AlInSbBi (space group Pmm2) was studied in r²SCAN (remark: without LO-TO splitting), where its highest optical phonon frequency at Γ equals 297 cm-1.
the Nb-V-Au compound NbV₂Au₃ (space group P4/mmm) (on the lattice of NbV2Rh3) was studied in GGA-PBEsol, where its ρ × λ parallel to the c axis equals 15.36 10⁻¹⁶ Ω m².
VPd (space group Pmma) (+0.75% uniaxial strain along [100]) was studied in AM05, where its N(E) within ~0.2 eV of E_F equals 1.238 states/eV per atom, its mean Fermi speed equals 2.725 10⁵ m/s, its strain-induced change in total energy equals 0.686 meV/atom and its uniaxial normal stress (compression negative) equals 2.178 GPa.
Within HSE06, Ca₄CdCuO₆ (calcium cadmium copper oxide) (space group C2/m) is found to have a volume of 13.4 Å^3/atom.
Within HSE06, InBPSb (space group R3m) is found to have a volume of 21.2 Å^3/atom.
Measurements on ZrO2 (tetragonal, P42/nmc) at ambient pressure find a band gap of 5.8 eV. Within r²SCAN, ZrO2 (space group P42/nmc) (at 15 GPa) is found to have a theoretical band gap E_g of 4.57 eV.
Within OFR2, Sn2PtSeS5 (space group Cm) is found to have a theoretical band gap E_g of 1.45 eV.
K₃RbCu₂Sb₂ (potassium rubidium copper antimonide) (space group Pm) was studied in HSE06, where its theoretical lowest direct bandgap equals 1.886 eV.
L12 Fe₃Ge (-0.8% biaxial strain in the (001) plane) was studied in PBEsol+DMFT, where its theoretical band gap E_g equals 0.00 eV.
Pd₄GeSi (space group P4/mmm) was studied in HSE06, where its formation enthalpy equals -0.67 eV/atom.
Mg2Cu3Sb (space group P-3m1) was studied in GGA-PBEsol, where its theoretical band gap E_g equals 0.00 eV.
GaAlSb₂ (gallium aluminum antimonide) (space group P2/m) was studied in GGA-PBEsol, where its volume equals 29.4 Å^3/atom.
Within mBEEF, Sc₂SSe₂ (space group Immm) (at 1 GPa) is found to have a theoretical band gap E_g of 0.98 eV.
RbNa₂SbO₄ (space group I4̄2m) (+3% biaxial strain in the (001) plane) was studied in HSE06, where its theoretical band gap E_g equals 4.34 eV.
PbGeSi₂O₈ (space group Immm) was studied in r²SCAN, where its directionally averaged hole effective mass (harmonic mean) equals 1.445 mₑ, its G_H equals 119.8 GPa, its Hill-averaged Young's modulus equals 308.5 GPa, its ν_VRH equals 0.288 and its polycrystalline longitudinal sound velocity equals 7.778 km s⁻¹.
Within PET-OMat-S (machine-learned potential), ScNbRu4 (space group F-43m) (remark: without LO-TO splitting) is found to have a highest optical phonon frequency at Γ of 286 cm-1.